monoclinic HfO2 [P21/c], Mg on Hf's site next to interstitial Cu, charge +1, atom: Mg with 7 O at 2.02 to 2.58 Å and 1 Cu at 2.51 Å, part of the defect / HSE06 ΔSCF on r2SCAN geometries (remark: such values missed their lab check, which had only other elements; the frozen core may make Mg's shifts 10 to 20% too large) / Mg 2p BE shift referenced to the magnesium-on-hafnium defect with charge -2 0.67 eV
Mo(C6H6)(CO)3 + O2 + H2 thermal ALD of Mo on an Mo(110) substrate, reactants dosed in the order listed, doses: 10 Pa for 2 s then 100 Pa for 10 s then 100 Pa for 10 s, with 5 s purges / a mean-field microkinetic model on RPBE//rev-vdW-DF2 (worse than guessing on published processes) (remark: this model missed its lab check; the model has no sink for the precursor's carbon, so any that stays limits growth; saturation is unsure, as dense layers rebuild the surface; near this end, the lack of growth may be false, as a ligand can't leave in the model) / lower limit of the ALD temperature window (scanned from 50 to 400 °C) 150 °C
low quartz (silicon(IV) oxide), B_Si–Cu_i complex, net spin 1 μB at charge +1 and 0 μB at charge 0 / HSE06 hybrid DFT / mass-weighted displacement ΔQ between charge states +1 and 0 5.17 amu^½ Å / maximum atomic displacement between charge states +1 and 0 0.50 Å
Zn2SnO4 (P4122) with Mo on 12.5% of the Sn sites (1.5×10²¹ cm⁻³), periodic array of neutral dopants, at the undoped r2SCAN lattice, no spin-orbit coupling / r2SCAN meta-GGA (remark: not checked against measurements) / average energy of the spin-majority Mo d-derived level within the conduction band, referenced to the valence-band maximum 2.73 eV / bottom edge of the Mo d level (majority spin) in the CB relative to the VBM 2.68 eV / E_top(majority-spin Mo d, CB) − E_VBM 2.77 eV / occupation of the Mo d level in the conduction band in the majority-spin channel 0.0 % / fraction on Mo of the Mo d level in the majority-spin conduction band 75 %
an extra K atom in amorphous Ta4N, relaxed from the largest voids, mean over sites / PBEsol on r2SCAN geometries (remark: the same calculation in r2SCAN missed its lab check; a learned potential made the glass; some hops end in hardly any well; single hops understate the barrier to diffusion) / minimum migration energy for one hop 1.96 eV / saddle-point solution energy of the lowest-barrier hop vs. bulk K 6.66 eV
Pbcn GeO2 (110) slab model (α-PbO2 prototype, 4 cation layers, no substrate), indexed on a 4.3 × 5.3 × 4.8 Å cell, with 2 H2O taken up on each face per 33 Å² cell / r2SCAN+rVV10 (remark: this method missed its lab check) / surface energy γ (mean of both faces, relative to the crystal and free H2O at 0 K) -0.33 J/m2 / ΔE_ads per H2O vs. the bare slab (exothermic if negative) -2.070 eV
outward diffusion of N at the Ni/Si-terminated NiSi(010) surface, axes b < a < c, the most weakly bound atom of an adsorbed layer of 10.4 N atoms/nm² (6 per cell), with the others left on the surface, from its most stable site up to 2.15 Å deep to that on the surface / rev-vdW-DF2 + harmonic transition-state theory (remark: not checked against measurements; a host atom moved far off its site; metastable, as a structure with a displaced host atom lies lower; a lower route may have been missed; a lower minimum on the inner side makes the barrier from there higher; the saddle leads to a state with a displaced host atom) / decimal logarithm of the rate constant k in reciprocal seconds at 200 °C 4.2 / decimal logarithm of the rate constant k in reciprocal seconds at 300 °C 5.8 / decimal logarithm of the rate constant k in reciprocal seconds at 400 °C 6.8
hafnium zirconate [Pc], Mg_Hf–W_Hf complex, polar orthorhombic phase, Hf and Zr in alternate (001) planes, charge -1, spin 1/2, about C1 symmetry, nucleus: Zr with 7 O at 2.02 to 2.26 Å, 3.44 Å from the atom with the most spin / r2SCAN on HSE06 geometries (remark: not checked against measurements; the sign means little, as η is near 1) / CQ(⁹¹Zr) -21.9 MHz
α-aluminum(III) oxide [R-3c], Ga_Al–V_O complex, charge -2 / r2SCAN meta-GGA (remark: such values missed their lab check, which had only other elements) / Al 2p binding energy shift relative to defect-free bulk in the initial-state approximation (single atom 3.9 Å from the defect centre) -1.21 eV
the reaction SiH3Cl* → SiH2Cl* + H* on Si-terminated Mo3Si(110) precovered with 3.7 N(CH3)2 per nm², 1.35 nm² cell / r2SCAN+rVV10//rev-vdW-DF2 (remark: not checked against measurements; an adsorbed state may be short-lived; the layer rearranges into a higher form than its reference, and a lower one may exist; the search may have missed a lower arrangement of the layer) / energy change of the surface reaction, each species adsorbed on its own 0.27 eV
AlN (P63mc) with Y on 2.78% of the Al sites (1.3×10²¹ cm⁻³), periodic array of neutral dopants, at the undoped r2SCAN lattice, no spin-orbit coupling / TASK on r2SCAN geometries (remark: not checked against measurements) / center of the conduction-band Y d level relative to the valence band edge 6.72 eV / lower edge of the Y d level in the conduction band relative to the VBM 6.30 eV / energy above the valence band edge of the top of the Y d level in the conduction band 7.37 eV / filling factor of the Y d level inside the conduction band (CB) 0.0 % / projection of the conduction-band Y d level onto the Y atom 49 %
adsorbate-free Ge(100) with buckled Ge-Ge dimers in a p(2×2) arrangement, O atom (in C5O5W; bonded to C; 5.1 Å above the adsorbate-free surface's top heavy atom) of reacted W(CO)6 (split into C5O5W (on Ge) and CO (on Ge)), coverage 0.78 per nm² / PBEsol ΔSCF on r2SCAN+rVV10 geometries (remark: its lab check passed, but had no case like this; other products may be lower; less sure, as electrons probably drifted into a level that the hole pulls down) / O 1s core-level binding energy (CLBE, from the surface's pre-adsorption vacuum level, aligned to one measured peak) 537.16 eV
Ruddlesden-Popper Sr4Zr3O10, (001) film at +2% biaxial strain, space group P21/c, the ideal Ruddlesden-Popper cell's axes a ≤ b / r2SCAN+rVV10 (remark: not checked against measurements; the Ruddlesden-Popper cell can't hold tilts that may lower it) / lattice parameter a 4.189 Å / cell length b 4.189 Å / unit-cell dimension c 28.629 Å / volume per formula unit 251.17 Å³ / average bond angle at anions shared by neighboring octahedra 158.3 degrees / max. cell-angle deviation from 90° 0.3 degrees
amorphous indium gallium zinc oxide with an atomic ratio of In:Ga:Zn = 3:1:1, In atom (bonded to 6 O; 3.12 Å from the defect) at an O vacancy holding two H (charge 0; as two H on metals; the missing O was bonded to 1 In and 2 Ga; nearest metals Ga at 2.0 Å, Ga at 2.2 Å, In at 2.7 Å, In at 3.4 Å and In at 3.6 Å) / LAK on r2SCAN geometries (remark: such values missed their lab check, which had only other elements; a learned potential made the glass) / C_Q(¹¹⁵In) 256 MHz
splitting of adsorbed CH3CH2CHC into adsorbed CH3CHCHC and one hydrogen adatom on the silicon-terminated (210) face of HfSi (axis lengths b < c < a) / rev-vdW-DF2 (remark: not checked against measurements) / energy change of the surface reaction, each species adsorbed on its own 0.01 eV
bare Ir(111), O atom (bonded to C; O-C 1.14 Å; one of 2 alike) of intact adsorbed dicobalt hexacarbonyl tert-butylacetylene, coverage 0.63 per nm² / r2SCAN on r2SCAN+rVV10 geometries (remark: partly dissociated, with a bond stretched by over 18%; at best metastable, as a reacted form is lower; a charge-transfer final state, so the main line may lie higher) / Bader atomic charge q(O) in the core-hole final state, hole charge counted -0.70 e / increase in the adsorbate's Bader electron population with the core hole (an overestimate of the charge transfer) 0.90
carbon [Fd-3m], H_i at the 30° Shockley partial, Burgers vector 1/6⟨112⟩, line along ⟨110⟩, glide plane (111), core structure: glide set, with its core atoms paired along the line, one defect per 10.1 Å of line / r2SCAN meta-GGA (remark: this method missed its lab check in Si; the core shifts or is rebuilt, so it depends on the defects' spacing) / Eb to the dislocation (Eb > 0 attractive), EF − E_VBM = 0.07 eV 2.54 eV / Eb to the dislocation (Eb > 0 attractive), EF − E_VBM = 4.16 eV 3.86 eV
amorphous indium zinc oxide with an atomic In:Zn ratio of 1:2, Zn atom (bonded to 4 O; 2.77 Å from the defect) at interstitial H (charge -1; as a hydroxyl; nearest metals Zn at 2.7 Å, In at 2.7 Å, Zn at 2.8 Å, Zn at 3.1 Å and Zn at 3.1 Å) / r2SCAN meta-GGA (remark: not checked against measurements; a learned potential made the glass; it may ionize in a larger cell; metals trap two of the electrons, and in HSE06 such forms are almost never as stable as charge +1; includes a lasting rearrangement of the glass; without the cell's charged background, about 0.2 eV higher per unit of positive charge; with the core hole its sign may differ) / initial-state Zn 1s core-level binding energy shift relative to the Zn average in the defect-free film -0.05 eV / initial-state contribution to the Zn 1s binding energy shift, referenced to the same atom with no defect present -0.14 eV
initially clean TiN(100) after adsorption of 16.8 S atoms per nm², 0.71 nm² cell / r2SCAN+rVV10 (remark: a rebuilt layer, which a real surface needn't reach; from a provisional projection; the slab may be too thin) / mean S-Ti ICOHP for added sulfur bonded to 4 Ti -2.53 eV / mean BO(S–Ti) by ICOBI, added S bonded to 4 Ti 0.48
zincblende cadmium(II) telluride, Au_Cd, net spin 1 μB at charge 0 and 0 μB at charge -1 / r2SCAN meta-GGA (remark: this method missed its lab check) / (-1/0) defect level above the top of the valence band 0.27 eV / (-1/0) defect level below the bottom of the conduction band 0.91 eV; vs lab value: CdTe (F-43m): defect level above the valence band = 263 meV (for Au, acceptor, substitutional on Cd site, photoluminescence)
wurtzite gallium mononitride [P63mc], S_N–Zn_Ga complex, charge 0, atom: S with 3 Ga at 2.23 to 2.24 Å and 1 Zn at 2.27 Å, part of the defect / PBEsol ΔSCF on r2SCAN geometries (remark: such values missed their lab check, which had only other elements) / S 2p BE shift referenced to the sulfur-on-nitrogen defect with charge +1 -0.68 eV
reconstructed β-Si3N4(0001) surface, free of adsorbates, one impact of a neutral 75 eV Ar atom, incident along the normal, aimed at a point 0.1 Å from the highest Si atom, on a line that passes 0.10 Å from Si 0.6 Å below the top and 1.66 Å from N at the top, slab at 0 K, depths below the host's highest atom, negative above it / r2SCAN molecular dynamics (remark: the slab is thin for this impact; one trajectory, not a mean) / depth of the incident particle at 34.6 fs -0.21 Å / depth of the incident particle at 61 fs -0.68 Å / depth of the incident particle at 84.7 fs -1.22 Å / depth of the incident particle at 108.2 fs -1.81 Å / depth of the incident particle at 130.5 fs -2.39 Å
the reaction CH3CH2OH* → CH3CH2O* + H* on Ru(0001) precovered with 1.3 dmpd per nm², 1.59 nm² cell, dmpd: 2,4-dimethylpentadienyl / harmonic transition-state theory on RPBE//rev-vdW-DF2 / base-10 logarithm of the per-site reverse rate constant in s⁻¹ at 300 °C and unit coverages 4.7
the transition state of the gas-phase ligand exchange WOF4 + In(CH3)3 → WO(CH3)F3 + In(CH3)2F, singlet path, step 1 of 2 / ωB97X-D3(BJ) / r_In–F (bond formed during the reaction) 2.28 Å / In–F Mayer BO (bond made in the reaction) 0.17
single Mn atom adsorbed on Pt(111) at a biaxial strain of −3% / r2SCAN+rVV10 / distance to the closest Pt atom at the transition state for the easiest surface hop 2.45 Å / height h at the TS of the most favorable hop, above the top atom of the clean surface 1.99 Å / Bader charge at the saddle point for the most favorable hop 0.96 e / adatom spin moment magnitude (Hirshfeld) at the lowest-barrier hopping saddle point 4.63 Bohr magnetons
carborundum [P63mc], 6H polytype, in shear on (0001) along [1-100], other stresses relaxed / r2SCAN meta-GGA / strain perpendicular to the slip plane at a shear strain of 21% 0.6 % / strain perpendicular to the slip plane at a shear strain of 24.5% 0.7 % / strain perpendicular to the slip plane at a shear strain of 26.2% 0.7 % / strain perpendicular to the slip plane at a shear strain of 26.7% 0.7 %
amorphous indium gallium zinc oxide with an atomic ratio of In:Ga:Zn = 4:1:1, In atom (bonded to 6 O; 3.49 Å from the defect) at interstitial H (charge -1; as H on metal; nearest metals In at 1.8 Å, In at 3.1 Å, In at 3.4 Å, In at 3.5 Å and In at 3.5 Å) / LAK on r2SCAN geometries (remark: such values missed their lab check, which had only other elements; a learned potential made the glass; usually not the lowest form at this charge) / C_Q(¹¹⁵In) -197 MHz
divanadium nitride [P-31m], Ti_V / RPBE on r2SCAN geometries (remark: not checked against measurements) / heat of solution of titanium (references: bulk Ti and bulk V) -0.52 eV
potassium metatantalate [Pm-3m], cubic perovskite structure, in shear on (001) along [110], other stresses relaxed / DFT (PBEsol) (remark: the same calculation in r2SCAN missed its lab check; in r2SCAN an instability sets in before the peak) / ideal shear strength τ_max (first peak of true stress vs. strain) 37.9 GPa
one Pd adatom on unpassivated Si(100) with buckled Si–Si dimers in a p(2×2) arrangement, unreacted with the surface / HSE06+D3(BJ)//r2SCAN+rVV10 (remark: the same calculation in r2SCAN+rVV10 missed its lab check; an atom lies within the surface; the intact adatom is only metastable) / adsorption energy relative to the isolated gas-phase atom (positive = exothermic) 3.85 eV
clean wurtzite ZnO(10-10) surface, etch step Cl2(g) → Cl (on 1 O and 1 Zn) + Cl (on 2 Zn), with the surface's Zn-O formed, and Zn-O parted (Cl2 breaking its Cl-Cl bond), 1.34 nm² cell / transition-state theory on HSE06-D3(BJ)//r2SCAN+rVV10 (remark: not checked against measurements; a lower path may exist) / decadic logarithm of the barrier-crossing rate constant in s⁻¹ from the adsorbed state at 25 °C 11.8
amorphous Ta2O5 with a surface OH density of 4.7 nm⁻², C atom (bonded to 3 H and C) of intact adsorbed EtOH, coverage 0.79 per nm² / HSE06 ΔSCF on r2SCAN+rVV10 geometries (remark: its lab check passed, but had no case like this; one small patch, and a learned potential made the glass; the surface is metastable, as it has a lower form) / C 1s core-level binding energy (CLBE, from the surface's pre-adsorption vacuum level, aligned to one measured peak) 289.98 eV